With r²SCAN on HSE06 geometries, we obtain for a substitutional rhenium impurity (Re_Si) in Si (silicon) (charge 0, spin 1/2, about D2d symmetry, nucleus: Si with 4 Si at 2.35 to 2.36 Å, 3.86 Å from the atom with the most spin, mean of 8 alike) (remark: a mean over unlike nuclei or directions; the isotropic part lacks core polarization) an isotropic ²⁹Si hyperfine coupling a of -18.4 MHz and an axial ²⁹Si hyperfine coupling b (A∥ = a + 2b) of -2.30 MHz. Calculations on iron incorporated on the silicon sublattice (Fe_Si) in 4H-silicon carbide (4H polytype, charge -2, spin 2, on the hexagonal site of Si, about Cs symmetry, nucleus: Si with 4 C at 1.82 to 1.91 Å, 3.07 Å from the atom with the most spin, mean of 3 alike) with PBEsol on HSE06 geometries (remark: sensitive to the k-mesh; the isotropic part lacks core polarization) yield an isotropic ²⁹Si hyperfine coupling a of -8.08 MHz and an axial ²⁹Si hyperfine coupling b (A∥ = a + 2b) of -0.55 MHz. With DD-PBE0 on HSE06 geometries, we obtain for platinum incorporated on the silicon sublattice (Pt_Si) in β-silicon nitride in #176 (charge -1, spin 1/2, about C1 symmetry, nucleus: Si with 4 N at 1.66 to 1.74 Å, 3.11 Å from the atom with the most spin) (remark: the isotropic part lacks core polarization) an isotropic ²⁹Si hyperfine coupling a of -5.76 MHz and an axial ²⁹Si hyperfine coupling b (A∥ = a + 2b) of -0.91 MHz. Calculations on an interstitial boron atom (B_i) in quartz (silica) in #154 (charge +2, spin 1/2, about C1 symmetry, nucleus: Si with 4 O at 1.58 to 1.77 Å, 2.86 Å from the atom with the most spin) with PBEsol on HSE06 geometries (remark: this charge is never the stable one; the isotropic part lacks core polarization) yield an isotropic ²⁹Si hyperfine coupling a of -56.6 MHz and an axial ²⁹Si hyperfine coupling b (A∥ = a + 2b) of -2.79 MHz.